Crystal	Symmetry	System	Method	Remark	Result
Mg2HfPb	P4/mmm	+4.5% shear strain between [100] and [001]	HSE06 hybrid DFT	-	electronic DOS in a window of about ±0.2 eV centered on the Fermi energy 0.358 states/eV per atom; ⟨vF⟩ 7.082 10⁵ m/s; strain-induced change in total energy 6.700 meV per atom; τ_shear 2.106 GPa
TiMoTaSe6	P3m1	-	optB88-vdW	-	electronic DOS in a window of about ±0.2 eV centered on the Fermi energy 0.459 states/eV per atom
cubic FeIrMgSn	F-43m	-	DFT (PBEsol)	-	electronic DOS in a window of about ±0.2 eV centered on the Fermi energy 0.948 states/eV per atom; ⟨vF⟩ 2.955 10⁵ m/s; degree of spin polarisation around EF -45.09 %; largest atomic spin magnetic moment 0.292 Bohr magnetons
cubic PdRhTi6	Pm-3	on the lattice of V6RhPd	DFT-LDA	doubtful: the average over energy may be far from the value at the Fermi level itself, and can even change the other way	electronic DOS in a window of about ±0.2 eV centered on the Fermi energy 1.224 states/eV per atom
monoclinic S2Se4TaTi2	Cm	on the lattice of TaSn2S2Se4	HSE06+D3(BJ)	-	electronic DOS in a window of about ±0.2 eV centered on the Fermi energy 0.149 states/eV per atom; degree of spin polarisation around EF 99.96 %; largest atomic spin magnetic moment 0.422 Bohr magnetons
tetragonal Hf2Sn	I4/mmm	-	DFT-LDA	doubtful: the average over energy may be far from the value at the Fermi level itself, and can even change the other way	electronic DOS in a window of about ±0.2 eV centered on the Fermi energy 0.510 states/eV per atom
CsCl-type CoSi	Pm-3m	+1% uniaxial strain along [111]	vdW-DF-cx	-	electronic DOS in a window of about ±0.2 eV centered on the Fermi energy 0.923 states/eV per atom; ⟨vF⟩ 2.476 10⁵ m/s; degree of spin polarisation around EF -50.71 %; largest atomic spin magnetic moment 0.434 Bohr magnetons
orthorhombic Al5FePdSr	Imm2	-	r2SCAN+rVV10	-	electronic DOS in a window of about ±0.2 eV centered on the Fermi energy 0.385 states/eV per atom; degree of spin polarisation around EF -29.67 %; largest atomic spin magnetic moment 2.256 Bohr magnetons
monoclinic In2S3Se3Zr2	Pm	+3% biaxial strain in the (001) plane	HSE06 hybrid DFT	-	electronic DOS in a window of about ±0.2 eV centered on the Fermi energy 0.586 states/eV per atom; strain-induced change in total energy 9.482 meV per atom; mean in-plane stress σ∥ (positive = tensile) 0.448 GPa
trigonal Se4Te2VW2	P3m1	-	DFT-LDA	-	electronic DOS in a window of about ±0.2 eV centered on the Fermi energy 0.338 states/eV per atom; degree of spin polarisation around EF -7.47 %; largest atomic spin magnetic moment 0.625 Bohr magnetons
rhombohedral Ag2AlMgSc4	R-3m	+1.5% uniaxial strain along [11-20]	r2SCAN meta-GGA	-	electronic DOS in a window of about ±0.2 eV centered on the Fermi energy 0.830 states/eV per atom; strain-induced change in total energy 1.282 meV per atom; uniaxial normal stress (compression negative) 1.316 GPa
zinc-blende FeN	F-43m	-	DFT (PBEsol)	-	electronic DOS in a window of about ±0.2 eV centered on the Fermi energy 0.676 states/eV per atom; ⟨vF⟩ 3.601 10⁵ m/s; Hill-averaged shear modulus GH 77.71 GPa; isotropic Young's modulus in the Voigt–Reuss–Hill (VRH) scheme 214.7 GPa; elastic stiffness constant C11 364.0 GPa; elastic stiffness constant C12 270.7 GPa
tetragonal Al5Co4Cu	P4/mmm	-	DFT (PBEsol)	-	electronic DOS in a window of about ±0.2 eV centered on the Fermi energy 0.410 states/eV per atom; Hill-averaged shear modulus GH 109.5 GPa; isotropic Young's modulus in the Voigt–Reuss–Hill (VRH) scheme 272.6 GPa; elastic stiffness constant C11 295.6 GPa; elastic stiffness constant C12 121.8 GPa; elastic stiffness constant C13 128.0 GPa
rhombohedral Ag2La4MgZn	R-3m	on the lattice of MgSc4Ag2Zn	DFT (PBEsol)	-	electronic DOS in a window of about ±0.2 eV centered on the Fermi energy 0.817 states/eV per atom; elastic stiffness constant C11 210.9 GPa; elastic stiffness constant C12 143.0 GPa; elastic stiffness constant C13 102.6 GPa; elastic stiffness constant C33 237.2 GPa; elastic stiffness constant C44 12.46 GPa
tetragonal CrMn4Nb5	P4/mmm	-	DFT (PBEsol)	-	electronic DOS in a window of about ±0.2 eV centered on the Fermi energy 0.614 states/eV per atom; degree of spin polarisation around EF -9.64 %; largest atomic spin magnetic moment 0.272 Bohr magnetons
tetragonal MnRu5Si4	P4/mmm	-	HSE06 hybrid DFT	not the ground state	electronic DOS in a window of about ±0.2 eV centered on the Fermi energy 0.227 states/eV per atom; largest atomic spin magnetic moment 4.165 Bohr magnetons
rhombohedral B2O6SnV	R-3	-0.8% uniaxial strain along [0001]	DFT (PBEsol)	-	electronic DOS in a window of about ±0.2 eV centered on the Fermi energy 0.513 states/eV per atom; degree of spin polarisation around EF 100 %; largest atomic spin magnetic moment 0.849 Bohr magnetons; strain-induced change in total energy 0.179 meV per atom; uniaxial normal stress (compression negative) -0.597 GPa
tetragonal GaNi2Ru	P4/mmm	on the lattice of FeNi2Ga	HSE06 hybrid DFT	-	electronic DOS in a window of about ±0.2 eV centered on the Fermi energy 0.320 states/eV per atom; degree of spin polarisation around EF -32.25 %
Sc5SnS4	I4/m	-	OFR2	-	electronic DOS in a window of about ±0.2 eV centered on the Fermi energy 0.470 states/eV per atom
tetragonal AgAu3In3Sb2	I-4m2	-	HSE06 hybrid DFT	-	electronic DOS in a window of about ±0.2 eV centered on the Fermi energy 0.236 states/eV per atom
tetragonal AlMn3Ta2	P4/mmm	-2.4% biaxial strain in the (110) plane	DFT (PBEsol)	-	electronic DOS in a window of about ±0.2 eV centered on the Fermi energy 0.844 states/eV per atom; degree of spin polarisation around EF -70.09 %; largest atomic spin magnetic moment 0.846 Bohr magnetons; strain-induced change in total energy 20.54 meV per atom; mean in-plane stress σ∥ (positive = tensile) -10.66 GPa
tetragonal CsIn2KPb2	P4mm	-	HSE06 hybrid DFT	doubtful: the k-mesh, or the interpolation on it, may be too coarse	electronic DOS in a window of about ±0.2 eV centered on the Fermi energy 0.104 states/eV per atom
orthorhombic Co2GeRuSi2	Amm2	+2% uniaxial strain along [001]	r2SCAN meta-GGA	-	electronic DOS in a window of about ±0.2 eV centered on the Fermi energy 0.227 states/eV per atom; degree of spin polarisation around EF 32.43 %; largest atomic spin magnetic moment 1.047 Bohr magnetons; strain-induced change in total energy 2.787 meV per atom; uniaxial normal stress (compression negative) 3.697 GPa
tetragonal IrMoNi3Ru3	P-4m2	on the lattice of MoIrCo3Ni3	DFT-LDA	-	electronic DOS in a window of about ±0.2 eV centered on the Fermi energy 0.957 states/eV per atom